Simulation summary

rhombohedral magnesium zinc oxide MgZnO2 (space group #160), -1.6% isotropic strain within the (0001) plane | PET-MAD-S 1.6 (machine-learned potential) | energy relative to the unstrained cell 4.858 meV/atom | mean in-plane stress, positive in tension -4.268 GPa